Within HSE06, CdHg3Te4 [R3m] (at 2 GPa) is found to have a calculated band gap of 0.3 eV.
Within PET-OMat-S (machine-learned potential), Ta2NbCN2 [Pm] is found to have a shear modulus (Hill average) of 161.2 GPa, a Young's modulus (Hill average) of 406.6 GPa, a Poisson's ratio (Hill average) of 0.261, a longitudinal speed of sound in a polycrystal of 6.564 km/s, a transverse speed of sound in a polycrystal of 3.733 km/s and an elastic Debye temperature of 542.1 K.
AuIn2Zr [P4/mmm] was studied in OFR2, where its density of states within about 0.2 eV of the Fermi level equals 0.411 states/eV per atom and its mean Fermi velocity equals 5.811 10⁵ m/s.
AuC2Nb4Si [P-6m2] was studied in PBEsol+DMFT, where its largest lasting moment of a d shell in the paramagnet equals 0.068 μB, its largest instantaneous moment of a d shell equals 1.692 μB and its mass enhancement of the quasiparticles equals 1.065.
Within SevenNet-l3i5 (machine-learned potential), Hf3Sn [Pm-3m] (remark: without LO-TO splitting) is found to have a highest zone-center phonon of 128 cm⁻¹.
Within PBEsol, Ag2GeMoN4 [I-4] is found to have a volume of 13 Å³ per atom.
Ge2STe [R3m] (pressurized to 2 GPa) was studied in r2SCAN+rVV10, where its lowest optical phonon at the zone centre (negative if imaginary) equals 66.35 cm⁻¹.
Ba2NaSr [F-43m] was studied in WC, where its density of states within about 0.2 eV of the Fermi level equals 1.520 states/eV per atom.
AlAsBN [Pmm2] was studied in PET-MAD-S 1.6 (machine-learned potential), where its volume equals 12 Å³ per atom.
Within WC, Co2GeLaSi [I4mm] is found to have a density of states within about 0.2 eV of the Fermi level of 0.814 states/eV per atom.
Within HSE06, SnTe [P6_3/mmc] is found to have a calculated band gap of 0.0 eV. When SnTe (rock salt) is measured, the band gap is 0.18 eV (300 K, direct).
Within r²SCAN, Lu2O5Ti [C2/c] (remark: doubtful) is found to have an electron effective mass of 3.42 electron masses.